Q: What does PET-OMAD-S (machine-learned potential) give for LiPd in No. 187 (ε_biax = +3% in the (10-10) plane) (remark: without LO-TO splitting)?
A: The ω_max(Γ) is 350 cm⁻¹.

Task: estimate the PBE result for O8TiV3 in No. 47.
Answer: mass density 4.482 g cm⁻³ and average nearest-neighbor distance 1.928 Å